DFT results

Q: What does RPBE//rev-vdW-DF2 give for SiH2I2 adsorption on the Ru/Si-terminated CsCl-type RuSi(110) surface bearing 5.1 I per nm² (supercell area of 0.97 nm²) (remark: the same calculation in rev-vdW-DF2 missed its lab check on clean surfaces; it may split as it lands; it binds differently on the clean surface)?
A: The change in adsorption energy from the clean surface (positive if weaker) is 1.75 eV.

Q: What does RPBE//rev-vdW-DF2 give for atomic H adsorbed on Mo(110) precovered with 1.1 PhMe per nm² (1.75 nm² cell) (remark: the same calculation in rev-vdW-DF2 missed its lab check on clean surfaces; the clean surface's cell may differ in width)?
A: The change in adsorption energy from the clean surface (positive if weaker) is 0.00 eV.

Task: estimate the rev-vdW-DF2 result for NH2 adsorbed on the Ir(211) surface with 1.6 preadsorbed EtCp ligands per nm² (supercell area of 1.82 nm²) (remark: this method missed its lab check on clean surfaces; the clean surface's cell may differ in width).
Answer: change in adsorption energy from the clean surface (positive if weaker) 0.19 eV

Q: What does RPBE//rev-vdW-DF2 give for H* on Rh(211) at an acac* precoverage of 2.2 nm⁻² (1.78 nm² cell, acac: acetylacetonate) (remark: the same calculation in rev-vdW-DF2 missed its lab check on clean surfaces; the clean surface's cell may differ in width)?
A: The change in adsorption energy from the clean surface (positive if weaker) is 0.18 eV.

Task: estimate the optB88-vdW//rev-vdW-DF2 result for Ru(PhEt)(chd) adsorbed on Ru(10-15) precovered with 5.9 O per nm² (1.69 nm² cell, PhEt: ethylbenzene, chd: 1,3-cyclohexadiene) (remark: the same calculation in rev-vdW-DF2 missed its lab check on clean surfaces; a bond is so stretched that an adsorbate may be little more than its pieces; the layer rearranges into a higher form than its reference, and a lower one may exist; an adsorbate's ring lies on the surface, and has nearly left its metal; an adsorbed state may be short-lived; the search may have missed a lower arrangement of the layer).
Answer: change in adsorption energy from the clean surface (positive if weaker) 2.04 eV

Task: estimate the RPBE//rev-vdW-DF2 result for atomic I adsorbed on Si-terminated TaSi2(10-12) precovered with 11.8 Si per nm² (1.53 nm² cell) (remark: the same calculation in rev-vdW-DF2 missed its lab check on clean surfaces; the surface itself rearranges).
Answer: change in adsorption energy from the clean surface (positive if weaker) -0.24 eV

Task: estimate the rev-vdW-DF2 result for Si2H6 adsorbed on Si-terminated tetragonal MoSi2(112) precovered with 3.6 (Cp) per nm² (supercell area of 1.65 nm²) (remark: this method missed its lab check on clean surfaces; the search may have missed a lower arrangement of the layer; the clean surface's cell may differ in width).
Answer: change in adsorption energy from the clean surface (positive if weaker) 0.06 eV

Task: estimate the rev-vdW-DF2 result for adsorbed Al(CH3)2Cl on Al3Sc(111) (mixed Al/Sc termination, Cl precoverage 8.6 nm⁻²) (supercell area of 1.16 nm²) (remark: this method missed its lab check on clean surfaces; an adsorbed state may be short-lived; it binds differently on the clean surface).
Answer: change in adsorption energy from the clean surface (positive if weaker) 1.05 eV

Task: estimate the rev-vdW-DF2 result for Co(acac)3 adsorbed on Co/Si-terminated CoSi(100) precovered with 10.2 H per nm² (1.56 nm² cell, acac: acetylacetonate) (remark: this method missed its lab check on clean surfaces; it binds differently on the clean surface).
Answer: change in adsorption energy from the clean surface (positive if weaker) 1.46 eV

Q: What does optB88-vdW//rev-vdW-DF2 give for SiH3CH3 adsorbed at Ni/Si-terminated NiSi(111) with 0.6 nm⁻² of pre-adsorbed iPr-dad (1.54 nm² cell, iPr-dad: 1,4-diisopropyl-1,4-diazabutadiene) (remark: the same calculation in rev-vdW-DF2 missed its lab check on clean surfaces; an adsorbed state may be short-lived; the clean surface's cell may differ in width)?
A: The change in adsorption energy from the clean surface (positive if weaker) is -0.04 eV.

Q: What does rev-vdW-DF2 give for Si2H6 adsorbed on Si-terminated Mo3Si(110) precovered with 7.4 Br per nm² (supercell area of 1.35 nm²) (remark: this method missed its lab check on clean surfaces; an adsorbate has partly split; it binds differently on the clean surface)?
A: The change in adsorption energy from the clean surface (positive if weaker) is 1.41 eV.

Task: estimate the r2SCAN+rVV10//rev-vdW-DF2 result for Si3H8 on Si-terminated NbSi2(10-12) with 3.9 preadsorbed N(CH3)2 per nm² (supercell area of 1.53 nm²) (remark: the same calculation in rev-vdW-DF2 missed its lab check on clean surfaces; an adsorbed state may be short-lived; it may split as it lands; it binds differently on the clean surface).
Answer: change in adsorption energy from the clean surface (positive if weaker) 1.15 eV